Calculated properties

crystal, symmetry, theory, result
C₁₇H₁₂F₁₂N₁₂, No. 82, r²SCAN+rVV10, mean Bader atomic volume of carbon 7.2 Å^3; mean Bader atomic volume of hydrogen 5.6 Å^3; mean Bader atomic volume of nitrogen 12.8 Å^3; mean Bader atomic volume of fluorine 15.5 Å^3
CaIn₂Te₄, No. 66, r²SCAN+rVV10, mean Bader atomic volume of calcium 16.2 Å^3; mean Bader atomic volume of indium 21.7 Å^3; mean Bader atomic volume of tellurium 43.5 Å^3
Ag₃Ga₂Zn₈, No. 166, DFT-r2SCAN, mean Bader atomic volume of silver 19.2 Å^3; mean Bader atomic volume of zinc 14.7 Å^3; mean Bader atomic volume of gallium 17.4 Å^3
AuRh₄Ti₃, No. 123, DFT-r2SCAN, mean Bader atomic volume of titanium 9.2 Å^3; mean Bader atomic volume of rhodium 18.1 Å^3; mean Bader atomic volume of gold 19.2 Å^3
KLiS, No. 194, DFT-r2SCAN, mean Bader atomic volume of potassium 21.5 Å^3; mean Bader atomic volume of lithium 4.1 Å^3; mean Bader atomic volume of sulfur 42.6 Å^3
Br₈K₃Tl₅, No. 166, r²SCAN+rVV10, mean Bader atomic volume of potassium 21.8 Å^3; mean Bader atomic volume of thallium 33.2 Å^3; mean Bader atomic volume of bromine 42.4 Å^3
FSiSr, No. 166, DFT-r2SCAN, mean Bader atomic volume of strontium 18.2 Å^3; mean Bader atomic volume of silicon 27.8 Å^3; mean Bader atomic volume of fluorine 16.1 Å^3
Ag₂AlMg₄, No. 166, DFT-r2SCAN, mean Bader atomic volume of magnesium 7.7 Å^3; mean Bader atomic volume of silver 40.4 Å^3; mean Bader atomic volume of aluminum 27.4 Å^3